Computed values

compound; symmetry; system; theory; result
GaAl4N5; I-4; +3% uniaxial strain along [110]; DD-r2SCANH; calculated electronic band gap 5.2 eV
Ba2PbBi2; Ibam; -; r²SCAN; volume 44 A^3/atom